Computed values

According to hybrid DFT (HSE06), Tc replacing Ti (Tc_Ti) in rutile titanium dioxide (charge +1, spin 1, about C2 symmetry, nucleus: Tc with 6 O at 1.85 to 2.04 Å, part of the defect and with the most spin) (remark: not checked against measurements) has a C_Q(⁹⁹Tc) of 30.7 MHz and an asymmetry parameter η of 0.65.